Relaxed structures from a DFT study of F on Se's site in MgZnSe2 (P-4m2)

They can include metastable forms and reference structures, such as a clean host or a free molecule. Learned potentials proposed many of the starting structures, and made any amorphous part.

A periodic cell (FMg12Se23Zn12, charge +1), relaxed in DD-RSH-CAM with forces of up to 0.18 eV/Å left:
48
Lattice="-4.0806 -8.1612 -5.8158 4.0806 -8.1612 5.8158 -8.1612 4.0806 5.8158" pbc="T T T"
Zn -6.617 -6.126 -2.623
Se -2.044 -12.248 -1.524
Se -6.112 -8.179 -1.507
Se -2.021 -8.19 -1.465
Se -6.114 -4.07 -1.507
Se -2.021 -4.046 -1.456
Mg -0.016 -16.055 -0.007
Mg -0.024 -12.512 0.003
Mg -4.081 -8.122 0.03
Mg -8.167 -4.084 0.026
Mg -4.083 -4.13 0.035
Mg 0.028 -8.277 0.08
Mg 0.04 -3.964 0.074
F -0.073 -14.287 0.65
Se -0.001 -10.404 1.494
Se -4.089 -10.193 1.48
Se -8.135 -6.127 1.506
Se -0.008 -6.119 1.455
Se -4.053 -2.051 1.486
Se -8.081 -2.018 1.491
Se 0.035 -1.838 1.489
Se -4.096 -6.128 1.555
Zn -6.105 -10.201 2.909
Zn -2.053 -10.196 2.855
Zn -10.171 -6.131 2.886
Zn -2.015 -6.121 2.897
Zn 2.008 -6.125 2.887
Zn -2.007 -2.051 2.856
Zn -6.039 -2.04 2.938
Zn -6.134 -6.137 2.964
Zn -9.656 -2.036 3.28
Se -6.117 -12.222 4.335
Se -6.138 -8.193 4.341
Se -2.04 -8.179 4.275
Se 2.034 -8.159 4.298
Se -6.132 -4.08 4.333
Se -2.038 -4.067 4.275
Se -6.109 0.015 4.327
Mg -0.01 -8.192 5.781
Mg -4.074 -8.129 5.789
Mg -4.065 -4.068 5.805
Mg -0.006 -4.046 5.774
Mg -4.077 -0.036 5.857
Se -4.102 -6.113 7.31
Se -0.083 -6.116 7.269
Se -4.078 -2.062 7.345
Zn -6.127 -6.111 8.701
Zn -2.114 -6.102 8.748

A periodic cell (FMg12Se23Zn12, net moment 1 μB), relaxed in DD-RSH-CAM:
48
Lattice="-4.0806 -8.1612 -5.8158 4.0806 -8.1612 5.8158 -8.1612 4.0806 5.8158" pbc="T T T"
Zn -2.047 -10.177 -2.902
Zn -2.259 -6.11 -2.821
Zn -6.101 -6.11 -2.735
Se -2.044 -12.237 -1.53
Se -6.097 -8.188 -1.464
Se -2.027 -8.185 -1.455
Se -6.102 -4.039 -1.446
Se -2.032 -4.044 -1.445
Mg -4.052 -12.243 0.003
Mg -8.163 -8.17 0.03
Mg -4.054 -8.165 0.042
Mg 0.018 -8.239 0.046
Mg -8.176 -4.053 0.048
Mg 0.02 -4 0.046
Mg -4.06 -4.064 0.057
F -0.079 -14.293 0.436
Se 0.028 -10.377 1.473
Se -4.053 -10.217 1.522
Se -8.156 -6.119 1.518
Se -4.081 -6.121 1.537
Se -0.003 -6.12 1.482
Se 0.001 -1.867 1.482
Se -8.299 -2.03 1.568
Se -4.124 -2.024 1.557
Zn -6.093 -10.204 2.919
Zn -1.996 -10.204 2.894
Zn -6.127 -6.124 2.94
Zn -2.022 -6.125 2.915
Zn 2.021 -6.127 2.902
Zn -6.207 -2.038 2.931
Zn -2.032 -2.037 2.889
Se -6.101 -12.242 4.317
Se -6.108 -8.172 4.325
Se -2.017 -8.172 4.319
Se 2.03 -8.178 4.285
Se -6.12 -4.082 4.334
Se -2.012 -4.074 4.307
Se -6.115 0.01 4.328
Mg -8.168 -12.008 5.785
Mg -8.166 -8.414 5.797
Mg -4.069 -8.186 5.832
Mg 0.024 -8.172 5.83
Mg -4.059 -4.08 5.815
Se -4.03 -6.127 7.321
Se 0.121 -6.12 7.348
Se -4.068 -2.052 7.34
Zn -6.097 -6.148 8.713
Zn -1.989 -6.119 8.73

A periodic cell (FMg12Se23Zn12, charge -1), relaxed in DD-RSH-CAM:
48
Lattice="-4.0806 -8.1612 -5.8158 4.0806 -8.1612 5.8158 -8.1612 4.0806 5.8158" pbc="T T T"
Zn -2.074 -10.135 -2.88
Zn -5.388 -6.097 -2.792
Zn -2.811 -6.099 -2.789
Se -2.065 -12.227 -1.544
Se -2.037 -8.157 -1.434
Se -6.107 -8.15 -1.416
Se -6.114 -4.061 -1.39
Se -2.033 -4.059 -1.424
Mg -8.163 -8.154 0.036
Mg -4.03 -12.306 0.065
Mg -4.064 -8.207 0.071
Mg 0 -8.249 0.051
Mg -8.172 -4.005 0.086
Mg -4.066 -3.99 0.083
Mg 0.003 -3.988 0.056
F 0.023 -14.312 0.154
Se 0.041 -10.401 1.478
Se -8.177 -6.101 1.538
Se -4.064 -6.104 1.53
Se -0.002 -6.122 1.488
Se -0.029 -1.85 1.498
Se -4.014 -10.245 1.56
Se -8.443 -2.02 1.634
Se -4.154 -1.988 1.622
Zn -6.07 -10.219 2.935
Zn -6.116 -6.104 2.921
Zn -2.025 -6.127 2.938
Zn 2.028 -6.133 2.909
Zn -6.319 -2.022 2.921
Zn -1.959 -10.254 2.97
Zn -2.053 -1.979 2.967
Se -6.06 -12.284 4.292
Se -6.062 -8.152 4.303
Se -1.991 -8.171 4.345
Se 2.005 -8.208 4.255
Se -6.125 -4.072 4.344
Se -1.989 -4.073 4.333
Se -6.128 0.018 4.34
Mg -8.161 -12.059 5.699
Mg -8.153 -8.397 5.731
Mg -4.051 -4.09 5.825
Mg -4.051 -8.231 5.867
Mg 0.049 -8.129 5.886
Se -3.967 -6.143 7.331
Se 0.321 -6.134 7.422
Se -4.059 -2.053 7.353
Zn -6.059 -6.199 8.707
Zn -1.828 -6.144 8.683

A periodic cell (FMg12Se23Zn12, net moment 1 μB), relaxed in DD-RSH-CAM:
48
Lattice="-4.0806 -8.1612 -5.8158 4.0806 -8.1612 5.8158 -8.1612 4.0806 5.8158" pbc="T T T"
Zn -2.174 -6.115 -2.966
Zn -6.433 -6.122 -2.67
Se -2.024 -12.23 -1.528
Se -6.095 -8.19 -1.483
Se -2.004 -8.151 -1.477
Se -6.098 -4.054 -1.483
Se -2.009 -4.085 -1.47
Mg -0.01 -16.063 0.025
Mg -0.012 -12.506 0.031
Mg -4.05 -12.218 -0.028
Mg 0.021 -8.233 0.04
Mg -4.028 -8.144 0.015
Mg -4.036 -4.093 0.026
Mg 0.023 -4.002 0.037
Mg -8.148 -8.181 0.05
Mg -8.153 -4.047 0.053
F -0.272 -14.286 0.51
Se 0.022 -10.364 1.477
Se -4.072 -10.202 1.5
Se -8.136 -6.119 1.517
Se -4.085 -6.124 1.538
Se 0.014 -6.118 1.478
Se -8.154 -2.023 1.549
Se -4.075 -2.043 1.523
Se 0.032 -1.876 1.481
Zn -6.092 -10.203 2.93
Zn -2.014 -10.196 2.861
Zn 2.039 -10.242 2.924
Zn -10.187 -6.082 2.926
Zn -2.011 -6.122 2.895
Zn 2.025 -6.127 2.916
Zn -2.004 -2.051 2.862
Zn -6.117 -2.039 2.941
Zn -6.123 -6.134 2.957
Se -6.108 -12.23 4.348
Se -2.02 -8.172 4.292
Se 2.049 -8.179 4.294
Se -6.105 -4.084 4.339
Se -2.017 -4.074 4.296
Se -6.091 0.013 4.34
Se -6.12 -8.185 4.351
Mg -4.055 -8.182 5.824
Mg 0.021 -8.196 5.798
Mg -4.053 -4.082 5.82
Se -4.075 -6.127 7.32
Se -0.019 -6.121 7.296
Se -4.062 -2.06 7.35
Zn -2.079 -6.109 8.755

A periodic cell (FMg12Se23Zn12, atomic moments summing to 0.4 μB), relaxed in r2SCAN+rVV10:
48
Lattice="-4.0806 -8.1612 -5.8158 4.0806 -8.1612 5.8158 -8.1612 4.0806 5.8158" pbc="T T T"
Zn -2.047 -10.207 -2.911
Zn -5.982 -6.11 -2.855
Zn -1.952 -6.113 -2.711
Se -2.06 -12.244 -1.53
Se -6.131 -8.177 -1.495
Se -2.062 -8.194 -1.473
Se -6.127 -4.046 -1.485
Se -2.061 -4.033 -1.475
Mg -0.014 -16.109 -0.014
Mg -0.013 -12.466 -0.008
Mg -4.112 -8.17 0.042
Mg 0.004 -8.239 0.047
Mg -8.186 -4.081 0.011
Mg -4.108 -4.062 0.044
Mg 0.006 -4.009 0.043
F 0.048 -14.289 0.482
Se -0.003 -10.356 1.512
Se -4.072 -10.225 1.537
Se -8.173 -6.131 1.522
Se -4.087 -6.115 1.543
Se -0.014 -6.124 1.491
Se -8.232 -2.032 1.543
Se 0.001 -1.893 1.514
Se -4.105 -2.014 1.559
Zn -6.111 -10.205 2.917
Zn -2.033 -10.198 2.92
Zn -6.138 -6.122 2.921
Zn -2.032 -6.132 2.914
Zn 2.007 -6.126 2.913
Zn -6.152 -2.03 2.936
Zn -2.04 -2.033 2.917
Se -6.13 -12.251 4.293
Se -6.132 -8.166 4.299
Se -2.022 -8.162 4.308
Se 2.016 -8.171 4.286
Se -6.146 -4.079 4.309
Se -2.036 -4.082 4.289
Se -6.141 0.012 4.314
Mg -4.086 -8.154 5.81
Mg 0.001 -8.139 5.839
Mg -4.086 -4.078 5.816
Mg -0.002 -4.103 5.828
Mg -4.099 -0.026 5.837
Se -4.067 -6.12 7.337
Se 0.077 -6.122 7.379
Se -4.095 -2.058 7.371
Zn -6.118 -6.112 8.697
Zn -2.009 -6.121 8.729
